Calculated properties

| formula | symmetry | case | functional | remark | result |
|---|---|---|---|---|---|
| hydroxylated α-Al2O3(0001), with 15.3 bridging OH per nm² | - | reaction O-H* + O-Ta(NtBu)(NEt2)2* → (O)2Ta(NtBu)(NEt2)* + HNEt2 (later ligand exchange; following O-H* + Ta(NtBu)(NEt2)3 → O-Ta(NtBu)(NEt2)2* + HNEt2; the grafted Ta is bonded to one O and two OH of the surface), 1.37 nm² cell | r²SCAN+rVV10 | this method missed its lab check on barriers; the path ends above the lowest product, and the step's own rise may be far lower | effective activation barrier E_eff (maximum height of any state above any preceding state, desorption included) 1.96 eV |
| monoclinic ZrO2 | P21/c | Nb on Zr's site next to interstitial H, charge -1, spin 1/2, about C1 symmetry, nucleus: O with 3 Zr at 2.13 to 2.23 Å and 1 Nb at 2.24 Å, 2.24 Å from the atom with the most spin | r²SCAN on HSE06 geometries | - | e²qQ/h for ¹⁷O -1.29 MHz; spin density integrated over the atom's Voronoi cell 0.026 electrons |